Simulation summary

Formula; Symmetry; Functional; Result
Cu; -; HLE17; "density of states N(E) averaged over approximately E_F ± 0.2 eV 0.251 states/eV per atom; average Fermi velocity 13.14 10⁵ m/s"
Co5Ni3Cu2; Amm2; HSE06 hybrid DFT; "density of states N(E) averaged over approximately E_F ± 0.2 eV 0.284 states/eV per atom; electron spin polarization in an energy window around E_F -29.38 %; largest single-site spin moment (m_max) 2.175 μ_B"